Simulation summary

HSE06 hybrid DFT predicts that Pd4Sr2P3 (I-4m2) has a N(E) within ~0.2 eV of E_F of 0.305 states/eV per atom.